{"formula": "monoclinic Zn13Co", "sg": "C2/m", "xc": "SevenNet-l3i5 (machine-learned potential)", "formation energy per atom [eV per atom]": -0.1}
{"formula": "In2SeS", "sg": "P63mc", "xc": "SCAN", "remark": "doubtful: it includes the strain energy of another functional's geometry", "formation energy per atom [eV per atom]": -0.7}
{"formula": "trigonal ZnHg2Be3Te6", "sg": "P3m1", "xc": "PBE", "formation energy per atom [eV per atom]": -0.2}
{"formula": "Cd3Hg3S4Se2", "sg": "Cm", "xc": "SevenNet-0 (machine-learned potential)", "formation energy per atom [eV per atom]": -0.4}